Compound, Symmetry, Theory, Calculated density [g/cc], Energy relative to competing phases [meV/atom], Cohesive energy E_c [eV/atom]
Sn₂Li₄Si₃O₁₂, R3̄c, DFT (r2SCAN), 3.72, 92, 5.34